With SevenNet-l3i5 (machine-learned potential), we obtain for cubic BaSrTiSnO6 (F-43m, #216) (remark: doubtful: the cell and its end members may not have kept one structure) an energy of mixing from Ba2TiSnO6 and Sr2TiSnO6 in the Fm-3m structure of 5.082 meV/atom.